First-principles data

Calculations on a Sn atom (in C4H12N2Sn; bonded to 2 N, and to 2 O of the surface) of the adsorbed product of the step O-H* + O-Sn(NMe2)3* → (O)2Sn(NMe2)2* + HNMe2 (earlier: Sn(NMe2)4 binds at O-H and loses NMe2 as HNMe2) on OH-terminated m-HfO$_2$($\bar{1}$11) (terminal OH: 2.3 nm⁻², bridging OH: 2.3 nm⁻²) (coverage 0.76 per nm²) with HSE06 ΔSCF on r²SCAN+rVV10 geometries (remark: not checked against measurements; the product may have lower forms) yield a Sn 3d5/2 core-level shift vs. Sn bonded to 4 N in gas-phase tetrakis(dimethylamido)tin of 0.42 eV.

With r²SCAN ΔSCF on r²SCAN+rVV10 geometries, we obtain for a surface Sn atom (bonded to 5 O, and to O of the adsorbate; 1.9 Å below the adsorbate-free surface's top heavy atom) beside reacted MoO2Cl2 (turned into Cl2FMoO2 (with F from the slab, on F and Sn)) on fluorinated rutile SnO$_2$(110) surface (4.7 terminal F/nm², 4.7 bridging F/nm²) (coverage 0.78 per nm²) (remark: its lab check passed, but had no case like this; other products may be lower) a ΔE$_B$(Sn 3d5/2) relative to the substrate line of -0.24 eV, a Sn 3d5/2 BE shift from the substrate line (initial-state part only) of -0.29 eV and a final-state contribution to the Sn 3d5/2 core-level shift relative to the substrate peak of 0.05 eV.